Computed values

We ran HSE06 hybrid DFT on Mg₂In₂BrCl₅ (space group I4/mmm) (remark: doubtful: it includes the strain energy of another functional's geometry) and found that its energy of mixing from MgInCl3 and MgInBr3 in the Pm-3m structure is 1.251 meV/atom.